First-principles data

Si8P7N (space group Cm); r2SCAN0 (remark: doubtful: it includes the strain energy of another functional's geometry); formation energy referenced to the Pnnm phases of SiN and SiP 85.24 meV per atom